Computed values

Compound, Symmetry, System, Theory, Remark, Largest spin moment on one atom [μB]
Na2MnF6, "P-31m, no. 162", FM, PBEsol+U, -, 2.678
Mn2Mo3Pt2Ni3, "P4/mmm, no. 123", "+2% (110) biaxial strain, out-of-plane dimension fixed", DFT-PBEsol, doubtful: a reported test of magnetic order or of stability may not show what is said of it, 3.481